At the r2SCAN level, the (110) facet of half-Heusler LiMgBi shows an ionisation energy of 4.36 eV. At the r2SCAN level, the (010) facet of barium scandium oxide Ba2Sc2O5 [Pbam, No. 55] shows an ionisation energy of 4.56 eV. According to r2SCAN+rVV10, the (010) facet of mercury zinc selenide HgZn2Se3 [Cc, No. 9] has an ionisation energy of 5.82 eV. At the r2SCAN level, the (110) facet of thallium zinc tin telluride Tl2ZnSnTe4 [I-42m, No. 121] shows an ionisation energy of 4.64 eV. According to r2SCAN+U, the (001) facet of copper nickel manganese oxide CuNiMnO4 [Imma, No. 74] has an ionisation energy of 5.83 eV. At the r2SCAN level, the (111) facet of strontium zinc arsenide Sr2Zn2As3 [C2/m, No. 12] shows an ionisation energy of 3.36 eV. At the r2SCAN+rVV10 level, the (10-11) facet of magnesium zinc arsenide MgZn2As2 [P-3m1, No. 164] shows an ionisation energy of 4.28 eV. At the r2SCAN level, the (100) facet of potassium lithium oxide KLiO [Cmce, No. 64] shows an ionisation energy of 1.80 eV. According to r2SCAN, the (001) facet of Ca1 Li2 O4 Si1 [I-42m, No. 121] has an ionisation energy of 5.09 eV. At the r2SCAN level, the (0001) facet of lithium beryllium phosphide LiBe4P3 [R-3m, No. 166] shows an ionisation energy of 3.01 eV. According to r2SCAN+rVV10, the (100) surface of Mg3Te2Se [Cmc21] has an ionisation energy of 6.35 eV. At the r2SCAN+rVV10 level, the (010) facet of rubidium terbium silver telluride RbTb2Ag3Te5 [Cmcm, No. 63] (remark: 4f levels left out) shows an ionisation energy of 3.99 eV. According to r2SCAN+rVV10, the (110) surface of Y3AlS6 [Cmc21] has an ionisation energy of 5.97 eV. According to r2SCAN, the (011) facet of pseudobrookite Ga2TiO5 has an ionisation energy of 7.09 eV. According to r2SCAN+rVV10, the (100) facet of lead lanthanum sulfide PbLa2S4 [I-42d, No. 122] has an ionisation energy of 5.03 eV. At the r2SCAN level, the (0001) facet of lead magnesium oxide PbMgO3 [R-3, No. 148] shows an ionisation energy of 6.38 eV. At the r2SCAN level, the (010) facet of Cd1 Cu2 S1 Se3 Si1 [Pmn21, No. 31] shows an ionisation energy of 5.14 eV. At the r2SCAN+rVV10 level, the (0001) facet of ilmenite-type MgTiO3 shows an ionisation energy of 6.00 eV. At the r2SCAN+rVV10 level, the (102) facet of calcium tin selenide Ca3SnSe4 [Pmmm, No. 47] shows an ionisation energy of 3.92 eV. According to r2SCAN+rVV10, the (0001) facet of indium tin sulfide InSnS3 [P-31m, No. 162] has an ionisation energy of 6.01 eV. According to r2SCAN, the (100) facet of Ge1 O4 Ti1 [Cmmm, No. 65] has an ionisation energy of 7.82 eV. According to r2SCAN, the (100) facet of monticellite (CaMgSiO4) [Pnma, No. 62] has an ionisation energy of 3.95 eV. At the r2SCAN level, the (0001) facet of thallium scandium sulfide TlScS2 [P63/mmc, No. 194] shows an ionisation energy of 4.30 eV. According to r2SCAN+rVV10, the (010) facet of silver cadmium gallium telluride AgCdGaTe3 [Cc, No. 9] has an ionisation energy of 5.23 eV. At the r2SCAN level, the (101) facet of lithium calcium iron nitride LiCa2FeN2 [P42/mnm, No. 136] shows an ionisation energy of 2.65 eV. According to r2SCAN, the (001) surface of Ba3Dy2O6 [I4/mmm] (remark: 4f levels left out) has an ionisation energy of 4.08 eV. According to r2SCAN+rVV10, the (0001) surface of BiGeTe3 [P-31m] has an ionisation energy of 5.25 eV. According to r2SCAN, the (111) facet of cesium niobium nitride CsNbN2 [Fd-3m, No. 227] has an ionisation energy of 2.66 eV. According to LDA, the (10-14) facet of calcium zirconium nitride CaZrN2 [R-3m, No. 166] has an ionisation energy of 3.61 eV. At the r2SCAN level, the (010) facet of magnesium zinc oxide MgZnO2 [Pmc21, No. 26] shows an ionisation energy of 6.51 eV. At the r2SCAN level, the (130) facet of barium zinc oxide BaZnO2 [Cmcm, No. 63] shows an ionisation energy of 3.52 eV. According to r2SCAN+U+rVV10, the (021) facet of palladium vanadium oxide PdV2O6 [C2/c, No. 15] has an ionisation energy of 6.67 eV.